formula  symmetry  functional  result
IrPd3B2  C2/m  r²SCAN  resistivity times mean free path along worst axis 19.9 ×10⁻¹⁶ Ω m²
orthorhombic CoTi3  #62  r²SCAN  volume 15.4 Å³/atom